DFT results

With HISS, we obtain for amorphous GaSnZnO with metal composition Ga:Sn:Zn = 1:2:4 in atomic ratio (remark: a learned potential made the glass; larger cells give narrower gaps) a theoretical gap with tail states of 3.35 eV.